* O vacancy near the interface of m-HfO₂(001) on a-SiO₂, 0.8 Å into the monoclinic HfO₂ layer from interface 2, 2-fold coordinated by Hf: HSE06 (remark: one site in one model; this method missed its lab check) transition level above valence band of monoclinic HfO2 (+2/+1) 3.65 eV, transition level below conduction band of monoclinic HfO2 (+2/+1) 2.03 eV, transition level above valence band of amorphous SiO2 (+2/+1) 4.26 eV, transition level below conduction band of amorphous SiO2 (+2/+1) 3.21 eV, transition level above valence band of monoclinic HfO2 (+1/0) 4.20 eV, transition level below conduction band of monoclinic HfO2 (+1/0) 1.48 eV